Simulation summary

Sc₄Mg₅Co₂ (P2/m, monoclinic) was studied in DFT-r2SCAN, where its worst-axis ρ_0λ equals 34.3 ×10⁻¹⁶ Ω m².

Hf₂AuGa₂ (P4/mbm, tetragonal) was studied in DFT-r2SCAN, where its worst-axis ρ_0λ equals 61.4 ×10⁻¹⁶ Ω m².

Within DFT-r2SCAN, V₃Mo₆Cr₂ (C2/m, monoclinic) is found to have a worst-axis ρ_0λ of 17.7 ×10⁻¹⁶ Ω m².

Within DFT-r2SCAN, La₃Ag₂Sn (Cmmm, orthorhombic) is found to have a worst-axis ρ_0λ of 22.4 ×10⁻¹⁶ Ω m² and a spin polarization of the current of -4 %.

Within DFT-r2SCAN, Ti₄Co₃Ni (R3̄m, rhombohedral) is found to have a worst-axis ρ_0λ of 14.8 ×10⁻¹⁶ Ω m² and a spin polarization of the current of 59 %.

PdSbAs₂ (C2/m, monoclinic) was studied in DFT-r2SCAN, where its worst-axis ρ_0λ equals 16.4 ×10⁻¹⁶ Ω m².

Within DFT-r2SCAN, La₄In₃Si (Pmm2, orthorhombic) is found to have a worst-axis ρ_0λ of 533 ×10⁻¹⁶ Ω m².

La₈Sb₃AsTe₄ (R3̄m, rhombohedral) was studied in r2SCAN+rVV10, where its worst-axis ρ_0λ equals 27.8 ×10⁻¹⁶ Ω m².

CuInCrS₄ (Imma, orthorhombic) was studied in DFT-r2SCAN, where its worst-axis ρ_0λ equals 43.4 ×10⁻¹⁶ Ω m² and its spin polarization of the current equals 91 %.

Within DFT-r2SCAN, Mg₁₂PdIn₃ (P4/mmm, tetragonal) is found to have a worst-axis ρ_0λ of 14.0 ×10⁻¹⁶ Ω m².

LiTi₃Se₆ (P3̄m1, trigonal) was studied in r2SCAN+rVV10, where its worst-axis ρ_0λ equals 708 ×10⁻¹⁶ Ω m² and its spin polarization of the current equals 66 %.

Nb6MnRu5 (Immm) was studied in DFT-r2SCAN, where its worst-axis ρ_0λ equals 26.3 ×10⁻¹⁶ Ω m².

Within DFT-r2SCAN, LaIrAsO (P4/nmm, tetragonal) is found to have a worst-axis ρ_0λ of 397 ×10⁻¹⁶ Ω m².

Within DFT-r2SCAN, Ni₉Ga₂Al (P4/mmm, tetragonal) is found to have a worst-axis ρ_0λ of 14.2 ×10⁻¹⁶ Ω m² and a spin polarization of the current of 4 %.

Within DFT-r2SCAN, Hf₂GaGe₃ (Amm2, orthorhombic) is found to have a worst-axis ρ_0λ of 31.0 ×10⁻¹⁶ Ω m².

Sr₄Mn₃Ge₃O₁₅ (P6₃/m, hexagonal) was studied in r2SCAN+U, where its worst-axis ρ_0λ equals 158 ×10⁻¹⁶ Ω m² and its spin polarization of the current equals 100 %.